Computed values

At the DFT (PBEsol) level, nitratine (nitrate of soda) (R-3c, no. 167) (+1.5% equibiaxial strain in (0001), other strain components zero) shows an elastic strain energy of 0.757 meV atom⁻¹ and an average in-plane stress (tensile positive) of 1.176 GPa.